C3CrTa2 in P-3m1, No. 164
functional: PBEsol+DMFT
largest screened d-shell local moment in the paramagnetic phase: 1.565 Bohr magnetons
maximum equal-time d-shell moment: 2.370 Bohr magnetons